formula, system, method, remark, result
W(110) with a (2×1) array of threefold-coordinated O adatoms at a coverage of 0.5 ML, "MoCl5 adsorbed on a full inhibitor layer of butanethiol (bound by BuSH → C4H9S* + ½ H2; 5.3 per nm²), surface cell area 1.70 nm², p = 10 Pa", transition-state theory on rev-vdW-DF2//r²SCAN+rVV10, "not checked against measurements; each molecule is taken to wait as the bound ion; the adsorbed precursor is ionized, so this holds only at about one per cell; with estimated vibrations", "log₁₀ of the equilibrium fractional surface coverage of the undissociated molecule at 400 °C, reactions excluded -5.3"
wurtzite CoO(0001) with 5.7 bridging OH per nm² (a model of cobalt's native oxide), "reaction Ru(tmm)(CO)3 → Ru(tmm)(CO)2* + CO (Ru(tmm)(CO)3 = tricarbonyl(trimethylenemethane)ruthenium) at a full inhibitor layer of (dimethylamino)trimethylsilane (bound by SiMe3(NMe2) + H* → SiC3H9* + C2H7N; 2.8 per nm²), 1.40 nm² cell, gas at 10 Pa", transition-state theory on rev-vdW-DF2//r²SCAN+rVV10, "not checked against measurements; from a constrained structure, not a true saddle; the final products' energy is unknown; this method nearly closes the oxide's gap; with estimated vibrations", "log10 of the net rate per site in s⁻¹ at 150 °C, for this reaction in the absence of competing ones -40.1; log10 of the net rate per site in s⁻¹ at 250 °C, for this reaction in the absence of competing ones -32.6; log10 of the net rate per site in s⁻¹ at 350 °C, for this reaction in the absence of competing ones -27.4"
disordered RuO2 on Ru(0001) with an OH density of 3.8 nm⁻² (ruthenium native-oxide model), "reaction O-H* + hexyne → O-(hexyne·H)* (hexyne = 3-hexyne), surface cell area 1.57 nm², p = 10 Pa", transition-state theory on r²SCAN+rVV10, this method missed its lab check on sticking probabilities; a structure isn't fully relaxed; one patch of a glass that a learned potential made; other bonds change too; the path was followed in a higher electronic state; with estimated vibrations, "log10 of the frequency factor for reaction of the adsorbed molecule in s⁻¹ at 250 °C 13.8; log10 k_fwd (k_fwd in s⁻¹, adsorbed reactant) at 250 °C -0.7"
bare TiN(100), "MoCl5 adsorbed on a full inhibitor layer of CF3C2H4SH (bound by CF3C2H4SH → C3H4SF3* + ½ H2; 5.6 per nm²), less one molecule per cell,, 1.78 nm² cell", r²SCAN+rVV10, its electronic state is in doubt, "shortest chlorine–hydrogen distance, from the molecule to an inhibitor 2.58 Å; vertical position of the precursor's Mo atom relative to the topmost non-hydrogen atom of the unperturbed layer, positive above 2.3 Å; net Bader charge of the adsorbed molecule -0.20 e"
bare Ru(0001) slab, "dimethylbis(methylcyclopentadienyl)hafnium adsorbed on a full inhibitor layer of aniline (bound by aniline → C6H6N* + ½ H2; 1.9 per nm²), surface cell area 1.57 nm², p = 10 Pa", transition-state theory on optB88-vdW//r²SCAN+rVV10, not checked against measurements; with estimated vibrations, "log₁₀ of the equilibrium fractional surface coverage of the undissociated molecule at 250 °C, reactions excluded -4.6"
"AlN(0001), with NH2 on three in four of the top Al atoms and NH3 on the rest, carrying the product of N-H* + Ru(dmpd)2 → N-Ru(dmpd)* + Hdmpd", "H2 adsorbed, supercell area of 1.00 nm²", rev-vdW-DF2//r²SCAN+rVV10, not checked against measurements; the polar slab has an unscreened field; the precursor's own reaction is doubtful; the reference surface relaxed to a lower form, non-dissociative adsorption energy (negative if bound) -0.08 eV
amorphous SiO2 with 4.1 OH per nm², "reaction O-H* + Ir(MeCp)(chd) → O-Ir(chd)* + MeCpH (Ir(MeCp)(chd) = (1,3-cyclohexadiene)(methylcyclopentadienyl)iridium) at a full inhibitor layer of (dimethylamino)trimethylsilane (bound by SiMe3(NMe2) + H* → SiC3H9* + C2H7N; 2.8 per nm²), less one molecule per cell,, 1.45 nm² cell", r²SCAN+rVV10, one patch of a glass that a learned potential made; the slab has a lower form, net Bader charge of the reacting O atom at the TS -1.43 e; net Bader charge of the reacting H atom at the TS 0.41 e; net Bader charge of the reacting Ir atom at the TS 0.65 e; net Bader charge of the reacting C atom at the TS -0.20 e
a-Si3N4 with an areal density of 4.3 per nm² for NH2 and 4.3 per nm² for NH, "reaction N-H* + Cu(dmap)2 → N-Cu(dmap)* + Hdmap (Cu(dmap)2 = bis(1-dimethylamino-2-propoxo)copper), surface cell area 2.33 nm², p = 10 Pa", transition-state theory on optB88-vdW//r²SCAN+rVV10, r2SCAN+rVV10 missed its lab check on sticking probabilities; its edge-sharing tetrahedra may be unusually reactive; one patch of a glass that a learned potential made; the slab has a lower form, "log10 of the net rate per site in s⁻¹ at 150 °C, for this reaction in the absence of competing ones 0.4; log10 of the net rate per site in s⁻¹ at 250 °C, for this reaction in the absence of competing ones 2.6; log10 of the net rate per site in s⁻¹ at 350 °C, for this reaction in the absence of competing ones 2.6; log10 of the net rate per site in s⁻¹ at 450 °C, for this reaction in the absence of competing ones 2.1"
distorted bare cubic TaN(100) surface, "reaction HfCl4 → HfCl4* (between the inhibitors) at a full inhibitor layer of 3-hexyne (bound by hexyne → C6H9* + ½ H2; 3.2 per nm²), less one molecule per cell,, surface cell area 1.54 nm², p = 10 Pa", transition-state theory on optB88-vdW//r²SCAN+rVV10, "not checked against measurements; from a constrained structure, not a true saddle; its electronic state is in doubt; the ideal slab's distortion is peculiar to this cell; the top may be a constrained point on the way into the layer; with estimated vibrations", "activation energy for reaction out of the adsorbed state from the Arrhenius equation at 250 °C 0.79 eV; log10 k_fwd (k_fwd in s⁻¹, adsorbed reactant) at 250 °C 5.9; log10 k_r (reverse reaction, k_r in s⁻¹) at 250 °C -12.0; base-10 logarithm of the reactive sticking coefficient, 250 °C -2.2"
"hydroxylated wurtzite ZnO(0001), with 5.6 bridging OH per nm²", "bis(ethylcyclopentadienyl)ruthenium adsorbed on a full inhibitor layer of (dimethylamino)trimethylsilane (bound by SiMe3(NMe2) + H* → SiC3H9* + C2H7N; 2.8 per nm²), 1.44 nm² cell, gas at 10 Pa", transition-state theory on rev-vdW-DF2//r²SCAN+rVV10, not checked against measurements; the polar slab has an unscreened field; with estimated vibrations, "log₁₀ of the equilibrium fractional surface coverage of the undissociated molecule at 250 °C, reactions excluded -10.8"
OH-terminated amorphous Al2O3 (7.2 OH nm⁻²), "reaction MoCl5 → MoCl4* + Cl* at a full inhibitor layer of FC6H4NH2 (bound by FC6H4NH2 + OH* → C6H5NF* + H2O; 3.6 per nm²), less one molecule per cell,, surface cell area 1.11 nm², p = 10 Pa", transition-state theory on optB88-vdW//r²SCAN+rVV10, not checked against measurements; an unconfirmed saddle; one patch of a glass that a learned potential made; the slab has a lower form; with estimated vibrations, "log10 k_fwd (k_fwd in s⁻¹, adsorbed reactant) at 400 °C 6.5"
non-crystalline HfO2 with an areal fluorine density of 6.7 atoms nm⁻², "reaction Hf(NMe2)4 → Hf(NMe2)3* + NMe2* (Hf(NMe2)4 = tetrakis(dimethylamido)hafnium), surface cell area 1.19 nm², p = 10 Pa", transition-state theory on rev-vdW-DF2//r²SCAN+rVV10, "this method missed its lab check on sticking probabilities; a lower path may exist; one patch of a glass that a learned potential made; the product can fall back, so it assumes a further step that takes 1 s; the saddle may be that of another motion; the slab has a lower form", "log10 of the net rate per site in s⁻¹ at 150 °C, for this reaction in the absence of competing ones 1.9; log10 of the net rate per site in s⁻¹ at 250 °C, for this reaction in the absence of competing ones 2.9; log10 of the net rate per site in s⁻¹ at 350 °C, for this reaction in the absence of competing ones 0.8; log10 of the net rate per site in s⁻¹ at 450 °C, for this reaction in the absence of competing ones -1.8"
"amorphous MoO3 with 4.1 OH per nm² (a model of molybdenum's native oxide), carrying the product of O-H* + Ru(acac)3 → O-Ru(acac)2* + Hacac", "reaction Ru(acac)2* + H2 → RuH(acac)* + Hacac, surface cell area 1.46 nm², p = 10 Pa", transition-state theory on rev-vdW-DF2//r²SCAN+rVV10, not checked against measurements; one patch of a glass that a learned potential made; the precursor's own reaction is doubtful, "log10 of the net rate per site in s⁻¹ at 150 °C, for this reaction in the absence of competing ones -15.2; log10 of the net rate per site in s⁻¹ at 250 °C, for this reaction in the absence of competing ones -12.0; log10 of the net rate per site in s⁻¹ at 350 °C, for this reaction in the absence of competing ones -9.5; log10 of the net rate per site in s⁻¹ at 450 °C, for this reaction in the absence of competing ones -7.8"
Si0.5Ge0.5(100)(2×1) at 1 ML H coverage (one H on each dimer atom), "reaction Si-H* + MoF6 → Si-MoF5* + HF, supercell area of 1.22 nm²", r²SCAN+rVV10, this method missed its lab check on barriers; a higher saddle may lie on the way; a structure isn't fully relaxed; one random arrangement of the alloy, saddle-point energy relative to the isolated reactants 0.50 eV
bare C54-TiSi2(001) slab, "H2 adsorbed on a full inhibitor layer of ethanol (bound by EtOH → C2H5O* + H*; 5.1 per nm²), supercell area of 1.57 nm²", rev-vdW-DF2//r²SCAN+rVV10, r2SCAN+rVV10 missed its lab check on layers' densities and losses; the reference surface relaxed to a lower form; the slab has a lower form, non-dissociative adsorption energy (negative if bound) -0.04 eV
bare Mo(110) slab, "reaction CH3O3S* → CH3O2S* + O* at a full inhibitor layer of methanesulfonic acid (bound by MeSO3H → CH3SO3* + ½ H2; 5.9 per nm²), supercell area of 1.54 nm²", transition-state theory on optB88-vdW//r²SCAN+rVV10, r2SCAN+rVV10 missed its lab check on layers' densities and losses; with estimated vibrations, "Arrhenius parameter E_a for the forward rate constant at 250 °C 1.04 eV; common logarithm of the forward-reaction rate coefficient in s⁻¹ at 250 °C 3.5; log10 of the forward turnover frequency in s⁻¹ at 250 °C, neglecting the reverse reaction 3.5"
bare Pt(111) slab, "tetrakis(dimethylamido)hafnium adsorbed on a full inhibitor layer of butanal (bound by butanal → C4H7O* + ½ H2; 5.4 per nm²), surface cell area 1.67 nm², p = 10 Pa", transition-state theory on optB88-vdW//r²SCAN+rVV10, not checked against measurements; the reference layer relaxed to a lower form; with estimated vibrations, "log₁₀ of the equilibrium fractional surface coverage of the undissociated molecule at 250 °C, reactions excluded -8.3"
bare Cu(111) slab, "reaction CoCp(CO)2 → Co(C5H5)(CO)* + CO* (CoCp(CO)2 = dicarbonyl(cyclopentadienyl)cobalt) at a full inhibitor layer of acetylacetone (enol) (bound by Hacac → C5H7O2* + ½ H2; 2.7 per nm²), less one molecule per cell,, supercell area of 1.48 nm²", r²SCAN+rVV10, "an unconfirmed saddle; the inhibitors move aside, over an unknown barrier", d(Co–C) of the reacting pair at the TS 2.39 Å; d(Co–Cu) of the reacting pair at the TS 2.51 Å; d(C–Cu) of the reacting pair at the TS 1.95 Å
"hydroxylated rutile SnO2(110), with 4.7 terminal OH and 4.7 bridging OH per nm²", "reaction O-[C3H9Si]* + MoO2Cl2 → O-MoO2Cl* + [C3H9Si]Cl at a full inhibitor layer of (dimethylamino)trimethylsilane (bound by SiMe3(NMe2) + H* → SiC3H9* + C2H7N; 2.3 per nm²), 1.29 nm² cell, gas at 10 Pa", transition-state theory on optB88-vdW//r²SCAN+rVV10, not checked against measurements; an unconfirmed saddle; sensitive to the slab's thickness; with estimated vibrations, "log10 of the net rate per site in s⁻¹ at 250 °C, for this reaction in the absence of competing ones -18.9; log10 of the net rate per site in s⁻¹ at 400 °C, for this reaction in the absence of competing ones -14.7; log10 of the net rate per site in s⁻¹ at 550 °C, for this reaction in the absence of competing ones -12.0"
Cl-terminated Si(100)-(2×1) (one Cl per dimer atom) vs. a-SiO2 (4.1 OH/nm²), "initial uptake of tetrakis(ethylmethylamido)hafnium with no inhibitor, at 10 Pa precursor", transition-state theory on r²SCAN+rVV10 (no better than guessing on published processes), "this method missed its lab check on sticking probabilities; first steps on ideal surfaces, not a film's selectivity; one patch of a glass that a learned potential made; the limits are for a further step that takes 1 s or no time; the slab has a lower form; this approach missed its lab check on selectivity; uptake on Cl-terminated Si is rough; uptake on SiO2 may be too high", lower bound for the base-10 logarithm of the ratio of uptake rates on Cl-passivated Si versus SiO2 at 150 °C -42.1; lower bound for the base-10 logarithm of the ratio of uptake rates on Cl-passivated Si versus SiO2 at 250 °C -38.4; lower bound for the base-10 logarithm of the ratio of uptake rates on Cl-passivated Si versus SiO2 at 350 °C -36.0; upper-bound log10 relative uptake rate on Cl-passivated Si with respect to SiO2 at 150 °C -17.3; upper-bound log10 relative uptake rate on Cl-passivated Si with respect to SiO2 at 250 °C -15.7; upper-bound log10 relative uptake rate on Cl-passivated Si with respect to SiO2 at 350 °C -14.6
hydroxylated (0001) surface of hexagonal La2O3 with 10.0 OH groups per nm², "reaction O-H* + MoO2Cl2 → O-MoOCl2(OH)*, supercell area of 1.20 nm²", HSE06-D3(BJ)//r²SCAN+rVV10, "r2SCAN+rVV10 missed its lab check on barriers; a higher saddle may lie on the way; other bonds change too; the saddle may be that of another motion; the slab has a lower form; the surface has many forms, and lower ones may exist", saddle-point energy relative to the isolated reactants -2.36 eV
"bare CoSi2(111), ending in a Si-Co-Si trilayer", "reaction Ru(tmm)(CO)3 → Ru(tmm)(CO)2* + CO* (Ru(tmm)(CO)3 = tricarbonyl(trimethylenemethane)ruthenium) at a full inhibitor layer of (dimethylamino)trimethylsilane (bound by SiMe3(NMe2) → SiC5H14N* + H*; 2.7 per nm²), less one molecule per cell,, 1.10 nm² cell, gas at 10 Pa", transition-state theory on r²SCAN+rVV10, "not checked against measurements; from a constrained structure, not a true saddle; the top may be a constrained point on the way into the layer; with estimated vibrations", "activation energy for reaction out of the adsorbed state from the Arrhenius equation at 250 °C 1.07 eV; log10 of the frequency factor for reaction of the adsorbed molecule in s⁻¹ at 250 °C 12.1; log10 k_fwd (k_fwd in s⁻¹, adsorbed reactant) at 250 °C 1.8; log10 k_r (reverse reaction, k_r in s⁻¹) at 250 °C -8.4; base-10 logarithm of the reactive sticking coefficient, 250 °C -10.1"
"Si(100)-(2×1), with one H on each dimer atom, carrying the product of Ru(chd)(CO)3 → Ru(chd)(CO)2* + CO", "H2 adsorbed, supercell area of 1.18 nm²", optB88-vdW//r²SCAN+rVV10, not checked against measurements, non-dissociative adsorption energy (negative if bound) -0.08 eV
amorphous WO3 with 4.1 OH/nm² (model of the native oxide on W), "reaction Ru(PhEt)(Et-chd) → Ru(PhEt)* + Et-chd (Ru(PhEt)(Et-chd) = (1-ethyl-1,4-cyclohexadiene)(ethylbenzene)ruthenium), surface cell area 1.46 nm², p = 10 Pa", transition-state theory on optB88-vdW//r²SCAN+rVV10, "r2SCAN+rVV10 missed its lab check on sticking probabilities; a lower path may exist; an electron probably moves on adsorption; an upper limit; crowded by its periodic images; from a constrained structure, not a true saddle; one patch of a glass that a learned potential made; the adsorbed molecule is an ion; with estimated vibrations", "activation energy for reaction out of the adsorbed state from the Arrhenius equation at 250 °C 0.97 eV; log10 k_fwd (k_fwd in s⁻¹, adsorbed reactant) at 250 °C 3.0"